Calculated properties

- clean Cu(111), C atom (bonded to 3 H and C; 2.8 Å above the adsorbate-free surface's top heavy atom) of intact adsorbed dicobalt hexacarbonyl tert-butylacetylene, θ = 0.67 nm⁻²: PBEsol ΔSCF on r2SCAN+rVV10 geometries (remark: its lab check passed, but had no case like this; partly dissociated, with a bond stretched by over 18%) BE(C 1s) relative to the Fermi edge with single-line experimental calibration 283.88 eV
- clean Mo(110), C atom (bonded to 3 H and C; one of 3 alike) of intact adsorbed tBuNH2, θ = 0.89 nm⁻²: r2SCAN ΔSCF on r2SCAN+rVV10 geometries (remark: its lab check passed, but had no case like this) BE(C 1s) relative to the Fermi edge with single-line experimental calibration 284.95 eV
- low-cristobalite SiO$_{2}$ (101) facet carrying trimethylsilyloxy groups at 2.4/nm² and OH at 2.4/nm², C atom (in a molecule with no bond to the surface; bonded to 3 H and C) of intact adsorbed BuOH, θ = 0.61 nm⁻²: r2SCAN ΔSCF on r2SCAN+rVV10 geometries (remark: its lab check passed, but had no case like this; one of several forms of this termination) C 1s core ionization energy (relative to the vacuum level of the surface with no adsorbate, calibrated using one experimental peak) 289.66 eV
- hydroxylated h-La$_{2}$O$_{3}$(0001) with 10.0 OH nm⁻², C atom (bonded to H and 2 C, and to La of the surface) of intact adsorbed acetylacetone (enol), θ = 0.83 nm⁻²: r2SCAN ΔSCF on r2SCAN+rVV10 geometries (remark: its lab check passed, but had no case like this; one of several forms of this termination; the surface is metastable, as it has a lower form; at best metastable, as a reacted form is lower; a bond of the surface opens; a little less sure, as it converged slowly) C 1s core ionization energy (relative to the vacuum level of the surface with no adsorbate, calibrated using one experimental peak) 287.34 eV